Computed values

At the GGA-PBEsol level, the band of the Si-H stretch of SiH bonded to three Si (one mode per cell) at the reacting site after the step SnH4(g) → SnH3* + H* (at the two atoms of one dimer (bare Si and bare Si)) on clean Si(001)-(2×1) surface (cell covering 2.4 square nanometres) (remark: not checked against measurements; the product may have lower forms) shows a per-cell infrared absorption intensity for light polarized normal to the surface of 8.3 km/mol. At the r²SCAN+rVV10 level, Cl/Al(110) (single adatom) shows a shortest interatomic distance to Al at the top of the lowest hopping barrier of 2.28 Å, a vertical distance above the clean surface's outermost atom at the saddle of the minimum-barrier hop of 2.04 Å, a Bader charge at the saddle point of the lowest-barrier hop of -0.89 e and a magnitude of the adatom's Hirshfeld spin moment at the transition state of the lowest-barrier hop of 0.00 μB. At the rev-vdW-DF2 level, the band of the bend of OH bonded to Ga (the higher in wavenumber of 2 such; one mode per cell) at the reacting site after the step O-H* + SiMe3(NMe2) → O-SiMe3* + HNMe2 on GaAs(110) surface with each top-layer Ga capped by one OH and each top-layer As by one H (cell covering 1.4 square nanometres) (remark: not checked against measurements; the product may have lower forms) shows a per-cell infrared absorption intensity for light polarized normal to the surface of 0.3 km/mol. According to r²SCAN + T-matrix and Boltzmann transport, a Bi-for-Ga substitution (BiGa) in wurtzite GaN (P63mc) (direction-averaged, q = +2, n_def = 1e20 cm⁻³, carrier-phonon scattering not included) (remark: this method missed its lab check on dopants that give free carriers; the defect's scattering is probably a little low) has a κL reduction at room temperature of 63 % and an additional thermal resistivity at room temperature of 7.0 m K/kW. According to r²SCAN, a Sb-for-La substitution (SbLa) in A-La2O3 (N↑ − N↓ equivalent to 0 μB at q = 0 and 1 μB at q = -1) (remark: one charge is never the lowest (negative U); the host also self-traps holes; from an extrapolated curve; such barriers missed their lab check, and real ones can be far lower) has a Marcus barrier height for hole trapping at the defect with charge -1 of 0.67 eV. According to r²SCAN, an O atom (bonded to 2 Ga and 1 Zn; 3.65 Å from the defect) at interstitial H (charge -1; as H on metal; nearest metals Ga at 1.5 Å, Zn at 2.1 Å, Ga at 2.7 Å, Zn at 2.9 Å and Ga at 3.1 Å) in a-GaZnO (Ga:Zn = 1:1) (remark: such values missed their lab check; a learned potential made the glass; usually not the lowest form at this charge) has a ¹⁷O C_Q of 5.27 MHz and an EFG asymmetry parameter η of 0.13. According to HSE06 on r²SCAN geometries, P_Si at an a-type edge threading dislocation in SiC (P63mc) (4H polytype, b = 1/3⟨11-20⟩, line direction [0001], slip plane (1-100), lowest-energy core found, defect spacing 10.1 Å along the line) (remark: the same calculation in r2SCAN missed its lab check in Si; may not be converged with the cell's size; a better reconstructed core would probably bind less) has a binding energy to the dislocation (positive = attractive) for a mid-gap Fermi level, charge state 0 at the core and +1 in the bulk of 1.10 eV and a binding energy to the dislocation in charge state +1 (positive = attractive) of 1.05 eV. At the GGA-PBEsol level, the band of the umbrella of CH3 bonded to Si (one mode per cell) at the reacting site before the step Cl* + SiMe3* → SiMe3Cl (earlier: SiMe3Cl dissociates at its bond to Cl) on bare (110)-oriented Mo (cell covering 1.1 square nanometres) (remark: such values missed their lab check in r2SCAN+rVV10) shows a wave number (harmonic) of 1179 cm^-1. At the LAK on r²SCAN geometries level, an O atom (bonded to 1 In and 2 Ga; 2.17 Å from the defect) at an O vacancy (charge 0; the missing O was bonded to 1 In and 2 Ga; nearest metals Ga at 1.3 Å, Ga at 1.8 Å, In at 2.4 Å, Ga at 3.3 Å and Ga at 3.6 Å) in amorphous In-Ga oxide (In:Ga = 1:5) (remark: such values missed their lab check; a learned potential made the glass) shows a ¹⁷O C_Q of 5.49 MHz. According to HISS, the B-vacancy pair (BSi–VN) in β-Si3N4 (N site, CN = 3 (Si), d_avg = 1.73 Å, M = 1 μB (q = +1), 0 μB (q = 0)) (remark: one charge is never the lowest (negative U); such values missed their lab check) has a photoluminescence linewidth at 0 K for recombination of a conduction-band electron with the defect in charge state +1 of 0.69 eV. According to binary-encounter-Bethe (BEB) theory on G0W0 levels//ωB97X-D3(BJ), gaseous B2H6 (name: diborane) (remark: not checked against measurements) has a total ionization cross section at an incident electron energy of 15 eV of 0.425 Å², a total ionization cross section at an incident electron energy of 20 eV of 2.03 Å², a total ionization cross section at an incident electron energy of 30 eV of 4.31 Å², a total ionization cross section at an incident electron energy of 50 eV of 5.94 Å², a total ionization cross section at an incident electron energy of 70 eV of 6.17 Å² and a total ionization cross section at an incident electron energy of 100 eV of 5.87 Å². At the r²SCAN+rVV10 level, hexagonal Al0.75Sc0.25N (layered, basal planes fixed flat) with site occupancies of 8.33% Be (cation) and 8.33% O (anion) (unstressed, disorder represented by a single Al32Sc12Be4N44O4 quasirandom cell) (remark: not checked against measurements) shows an energy relative to the wurtzite phase of 117.2 meV per formula unit. At the transition-state theory with Eckart tunneling on r²SCAN-D4//ωB97X-D3(BJ) level, the gas-phase abstraction Ni(tmeda)Cl2 + F → Ni(CH3N(CH2)CH2CH2N(CH3)CH3)Cl2 + HF (tmeda: tetramethylethylenediamine) (remark: not checked against measurements; in ωB97M-V at 300 °C it's limited by collisions, so only an upper bound; spin-contaminated; part of the path wasn't followed, so the barrier may be higher; overstated, as the saddle lies below the reactants) shows a log10 k_HPL at 100 °C (k in cm³/molecule/s) of -9.3, a log10 k_HPL at 200 °C (k in cm³/molecule/s) of -9.2, a log10 k_HPL at 300 °C (k in cm³/molecule/s) of -9.2 and a log10 k_HPL at 400 °C (k in cm³/molecule/s) of -9.2. At the harmonic transition-state theory on r²SCAN+rVV10//rev-vdW-DF2 level, the reaction O2* → 2 O* on Ru(0001) precovered with 3.1 Me-amd per nm² (1.59 nm² cell, Me-amd: N,N'-dimethylacetamidinate) (remark: the same calculation in rev-vdW-DF2 missed its lab check on clean surfaces' barriers; any barrier to entering the layer is left out) shows a log10 of the reactive sticking coefficient at 300 °C, neglecting site blocking by the layer of 0.0. According to RPBE//rev-vdW-DF2, the reaction AlCpI* → AlI* + (Cp)* on Al-terminated NiAl(100) (remark: this method puts whole depositions too far uphill; an adsorbate's ring lies on the surface, and has nearly left its metal) has a ΔEr (each adsorbed species calculated separately) of -1.21 eV. According to ωB97M-V/C-PCM//B3LYP-D4 with no outer waters, the aqueous equilibrium [RhCl3(H2O)3] + Cl⁻ ⇌ [RhCl4(H2O)2]⁻ + H2O (remark: the same calculation in ωB97M-V/SMD missed its lab check) has a log₁₀ K_bind (25 °C) of 6.9.